TaFe4Ga in F-43m; r2SCAN; g(E_F): 0.46 per eV per atom
CaMgP2O7 in P-1; r2SCAN; G-modulus: 47.0 GPa; Young's modulus: 118 GPa; Poisson's ratio ν: 0.25; density: 3.14 g/cm3; B: 71.3 GPa; universal elastic anisotropy (A_U): 1.4
C₇H₂Ag₂O₆ in No. 15; r2SCAN+rVV10 shifted to the HSE06 gap; refractive index at 589 nm for light polarized at 39° to a: 1.69; n(589 nm) at 32° from c: 2.04; refractive index n_b at 589 nm: 2.32
C₄H₇N₃O₂ in No. 14; r2SCAN+rVV10; minimum hydrogen–oxygen bond distance d_min: 0.97 Å; minimum hydrogen–nitrogen bond distance d_min: 1.02 Å; minimum carbon–hydrogen bond distance d_min: 1.08 Å; minimum carbon–oxygen bond distance d_min: 1.26 Å; minimum carbon–nitrogen bond distance d_min: 1.33 Å
FrEuF3 in Pm-3m; r2SCAN; Eu 5d partial density of states at the Fermi level per eV per Eu atom: 0.001; Eu 4f partial density of states at the Fermi level per eV per Eu atom: 1.14; F 2p partial density of states at the Fermi level per eV per F atom: 0.005
vacancy-ordered double perovskite Cs₂CrI₆ in No. 225; r2SCAN+U+rVV10; magnetic moment per atom: 0.00 μB per atom
Ni₂IrSe₄ in No. 74; r2SCAN; atomic volume: 18.4 A^3/atom
YbGa₄ in No. 12; r2SCAN; density: 7.76 g/cm3
K2TlUCl6 in C2/m; r2SCAN+U; m_e*: 1.50 m_e
Cs₂TlAlF₆ in No. 225; HSE06; calculated smallest direct gap: 7.02 eV; calculated band gap including spin-orbit coupling: 6.11 eV; calculated SOC-corrected minimum direct gap: 6.53 eV
Y₄SnTeSe₂ in No. 10; r2SCAN+rVV10; G-modulus: 42.2 GPa; Young's modulus: 106 GPa; Poisson's ratio ν: 0.25; density: 5.93 g/cm3; B: 70.9 GPa; universal elastic anisotropy (A_U): 1.4
C13H14N2O2S in P21; r2SCAN+rVV10; energy above the hull (EAH): 246 meV per atom; cohesive energy: 4.83 eV atom⁻¹; density: 1.45 g/cm3